With DFT-PBEsol, we obtain for Ga<sub>4</sub>AlNAs<sub>4</sub> in R3m a DOS within ~0.2 eV of E<sub>F</sub> of 0.071 states/eV per atom.
With OFR2, we obtain for BaSrZn in P4/mmm a DOS within ~0.2 eV of E<sub>F</sub> of 0.957 states/eV per atom.